Calculated properties

compound; system; method; remark; result
gaseous W(NH2)5; -; PBE0-D3(BJ); -; "minimum W-N distance from the central atom to a ligand 1.945 Å; longest tungsten-nitrogen distance from centre to ligand 1.983 Å; IAO partial charge of the central W atom 1.64 e; net Bader charge on the W center 2.61 e"
gaseous W(NtBu)(NMe2)⁻; triplet, anion of: (tert-butylimido)(dimethylamido)tungsten; ωB97X-D3(BJ); a ground state's spin is unsure; "shortest center-to-ligand W-N distance 1.771 Å; center-to-ligand d_max(W–N) 2.032 Å; θ_N-W-N 155 degrees"
gaseous W(NEt2)6; -; PBE0-D3(BJ); -; "minimum W-N distance from the central atom to a ligand 2.031 Å; longest tungsten-nitrogen distance from centre to ligand 2.047 Å; IAO partial charge of the central W atom 1.62 e; net Bader charge on the W center 2.73 e"
gaseous W(NtBu)2(NMe2)2⁻; doublet, anion of: bis(tert-butylimido)bis(dimethylamido)tungsten (BTBMW); ωB97X-D3(BJ); -; "shortest center-to-ligand W-N distance 1.789 Å; center-to-ligand d_max(W–N) 2.054 Å; smallest N–W–N bond angle 88 degrees; widest N–W–N angle 117 degrees"
gaseous W(NtBu)2(NMe2)2; -; PBE0-D3(BJ); -; "minimum W-N distance from the central atom to a ligand 1.756 Å; longest tungsten-nitrogen distance from centre to ligand 1.961 Å; IAO partial charge of the central W atom 1.49 e; net Bader charge on the W center 2.55 e"